First-principles data

## Cs2K2ZnP2 (R-3m)
PBEsol results
volume: 37.2 Å³/atom

## hexagonal Ti₄AuC₂S (P6̄m2, #187)
r2SCAN results
volume: 13.2 Å³/atom

## trigonal AlB₃P₂As₂ (P3m1, #156), +2% biaxial strain in the (0001) plane
GFN1-xTB (tight binding) results
volume: 15.0 Å³/atom

## tetragonal Co₂RhAl (P4/mmm, #123)
PBEsol results
volume: 12.1 Å³/atom